Simulation summary

Formula, Symmetry, Functional, Formation enthalpy [eV per atom]
Zr4TiAg, "P4/mmm, tetragonal", PBEsol, -0.03